Ag2S (space group P212121), temperature: 960, phases: both by r²SCAN → ρ_liq (960 K, AIMD) 6.33 g/cm^3, mean atomic diffusivity D in the liquid phase (AIMD, 960 K) 2.3 10⁻⁵ cm²/s, N(EF) (liquid, 960 K, AIMD) 0.04 per eV and atom